| Compound | Case | Method | Remark | Stable charge across the gap of amorphous InGaZnO4 [e] |
|---|---|---|---|---|
| extra F atom at an interstitial site near the amorphous SiO2/amorphous InGaZnO4 interface | interface 2, 1.7 Å into a-InGaZnO4, charge +1: bonded to 1 Ga + 1 Zn, charge -1: bonded to 1 In + 1 Zn | r²SCAN | one site in one model; shallow levels aren't counted; its depth differs with its charge | -1 |